DFT results

Calculations on CuBSeS (space group Cc) (temperature: 600, bands: hse06, carriers: holes, doping: 19) with strained cells' levels (r2SCAN, without spin-orbit coupling) yield a deformation potential E_def of the valence band of 1.7 eV. Calculations on GaCdSbTe (space group R3m) with strained cells' levels (r2SCAN, without spin-orbit coupling) yield a deformation potential E_def of the valence band of 2.1 eV. Calculations on Ga4GeSb2Te (space group I-4) (temperature: 600, bands: hse06, carriers: holes, doping: 19) with strained cells' levels (r2SCAN, without spin-orbit coupling) yield a deformation potential E_def of the valence band of 2.0 eV. Calculations on GaCl2 (space group Pnna) with strained cells' levels (r2SCAN, without spin-orbit coupling) yield a deformation potential E_def of the valence band of 4.1 eV. With strained cells' levels (r2SCAN, without spin-orbit coupling), we obtain for Ni3Ca2O8 (space group C2/m) a deformation potential E_def of the valence band of 1.2 eV. Calculations on BeCd3Te4 (space group P-43m) with strained cells' levels (r2SCAN, without spin-orbit coupling) yield a deformation potential E_def of the valence band of 1.6 eV. Calculations on Ag2KCsTe2 (space group P-3m1) (temperature: 300, bands: hse06, carriers: holes, doping: 19) with strained cells' levels (r2SCAN, without spin-orbit coupling) yield a deformation potential E_def of the valence band of 3.4 eV. With strained cells' levels (r2SCAN, without spin-orbit coupling), we obtain for ZrOTe (space group P4/nmm) a deformation potential E_def of the valence band of 5.9 eV. With strained cells' levels (r2SCAN, without spin-orbit coupling), we obtain for Zn2MgSe3 (space group Cc) a deformation potential E_def of the valence band of 1.8 eV. With strained cells' levels (r2SCAN, without spin-orbit coupling), we obtain for La2GeCl2 (space group P-3m1) a deformation potential E_def of the valence band of 1.5 eV. Calculations on Ti2CaSrGe2O10 (space group P21) with strained cells' levels (r2SCAN, without spin-orbit coupling) yield a deformation potential E_def of the valence band of 1.1 eV. With strained cells' levels (r2SCAN, without spin-orbit coupling), we obtain for TaBa3Sb3O (space group Pnma) a deformation potential E_def of the valence band of 1.3 eV.